First-principles data

Q: What does DFT (r2SCAN) give for Ca2GeO4 (Pbca)?
A: The E_f is -2.71 eV atom⁻¹.

Q: What does DFT (r2SCAN) give for Ag2GeO3 (Pbcm)?
A: The bulk modulus B0 is 56 GPa.